Simulation summary

InGaZnO$_4$ (amorphous), O atom (neighbours Ga at 1.85 Å (which has 4 O), Zn at 1.87 Å (3 O), In at 2.27 Å (6 O), In at 2.39 Å (6 O); 3.02 Å from the defect) at an O vacancy (charge 0; the missing O was bonded to 2 Ga and 1 Zn; nearest metals Ga at 1.6 Å, Ga at 1.6 Å, Zn at 2.0 Å, Zn at 3.8 Å and In at 3.8 Å) by r²SCAN with a full core hole (remark: such values missed their lab check; a learned potential made the glass) → change in oxygen K-edge X-ray absorption onset energy from that of the same atom without the defect -0.53 eV, E$_{centroid}$(with defect) − E$_{centroid}$(without defect) for the same atom's O K-edge absorption 0.04 eV